Computed values

1. InGa4P4As(010) surface (Cm, No. 8), thickness t = 5.9 Å: DFT-HSE06 calculated smallest direct gap 1.471 eV